DFT results

[OFR2] Ir₄La₂Nb₃Ta (#21): density of states within about 0.4 eV of the Fermi level = 0.640 states/eV per atom, energy of mixing from LaTa2Ir2 and LaNb2Ir2 in the I4/mmm structure = 0.517 meV/atom
[HSE06] BaLaZnIn3 (P3m1) (remark: doubtful: the cell and its end members may not have kept one structure): energy of mixing from BaLaZn4 and BaLaIn4 in the P6/mmm structure = -60.61 meV/atom
[PBEsol] Ca₂Se₃Sr (#164) (remark: doubtful: it relaxed to a cell whose proportions differ from the given one's by over 8%): volume = 27 Å³ per atom
[PBEsol] Ni₂PdSn (#123): elastic Debye temperature = 384.1 K
[LDA] Hg3As2I2 (C2/m): volume = 29 Å³ per atom
[PET-OMat-S (machine-learned potential)] AlBP₂ (#160), -1% [0001] uniaxial strain (remark: without LO-TO splitting): highest zone-center phonon frequency = 717 cm⁻¹
[r²SCAN] AgS₂Y (#164): hole mass (harmonic mean over directions) = 0.441 m_e
[r²SCAN] In₂SeSn (#122): lowest optical phonon at the zone centre (negative if imaginary) = 39.81 cm⁻¹, mean lattice thermal conductivity at 300 K = 4.011 W/(m K), lattice thermal conductivity across the c axis at 300 K = 4.117 W/(m K), lattice thermal conductivity along the c axis at 300 K = 3.798 W/(m K), mean lattice thermal conductivity at 300 K with a single isotope of each element = 4.035 W/(m K)